DFT results

Ni3Au2CuSn2 [Pm], +2.4% uniaxial strain along [100] by r²SCAN+SOC -> theoretical band gap 0.00 eV
Hf3Zr2TiAg6 [Cmm2] by PBEsol -> theoretical band gap 0.00 eV
Hf3GeO [Cmcm], -2.4% uniaxial strain along [100] by r2SCAN -> theoretical band gap 0.00 eV
C10H34N4Rb2O22P4 [P-1] by DD-r²SCANH -> theoretical band gap 7.73 eV
Au4Li3 [Immm] by PBEsol -> theoretical band gap 0.00 eV
Pd2TeSe3 [Pc], +1.5% biaxial strain in the (010) plane by HSE06 -> theoretical band gap 0.00 eV
Ti4Ru2Fe4Ir2Zn3Ga [Fmm2, orthorhombic], at 2 GPa by PBEsol -> theoretical band gap 0.00 eV
UReB3 [P63/mmc, hexagonal], (0001) biaxial strain, ε = +1.2% by HSE06 -> theoretical band gap 0.00 eV